ZrV2S4Se2 (space group P-3m1) was studied in r2SCAN+rVV10 (remark: without LO-TO splitting), where its highest phonon wavenumber at q = 0 (without LO–TO splitting) equals 382 cm^-1.